Calculated properties

According to r2SCAN, TaPd4Cu5 (No. 2) has a volume of 13.5 Å³ per atom.